Computed values

Formula & Symmetry & System & Functional & Remark & Substitution energy [eV] \\
\hline
tetragonal Ti3Ru8Al5 & I4mm & Zn substituting for Al (Zn_Al) (site 1 of 5), site fraction 1/10 & PET-OMAD-S (machine-learned potential) & - & 1.69 \\
tetragonal In2Ga3AlAs6 & P-4m2 & Hg substituting for Ga (Hg_Ga) (site 2 of 2), site fraction 1/6 & r2SCAN+D3(BJ) & doubtful: it includes the strain energy of another functional's geometry & 1.67 \\
tetragonal CaNbPd6 & P4/mmm & Mg substituting for Ca (Mg_Ca), site fraction 1/4 & rev-vdW-DF2 & doubtful: it includes the strain energy of another functional's geometry & 0.26 \\
LaAlTe2 & Pm & P substituting for Te (next to 1 Al), 1 in 12 & PET-OMAD-S+D3(BJ) (machine-learned potential) & - & 0.21 \\